LiBiO3 in R-3c, on the lattice of LiNbO3 by PBEsol → hole effective mass (harmonic mean over directions) 2.215 mₑ
NaBaZrBiO₆ in F4̄3m, No. 216 by TPSS (remark: doubtful: it includes the strain energy of another functional's geometry) → E_form -2.25 eV atom⁻¹
InBa₂NbO₆ in P4/mmm, No. 123, at 3 GPa by PBE0 → computed Eg 1.97 eV
InBNSb in P3m1, No. 156, +1.5% biaxial strain in the (11-20) plane by r2SCAN → density of states at the Fermi level 0.144 states/eV per atom